Computed values

Compound  Symmetry  Case  Theory  Surface energy γ [J m-2]
RbLiF2  C2/c  (001) surface, 11.6 Å film  PET-OMat-S (machine-learned potential)  0.37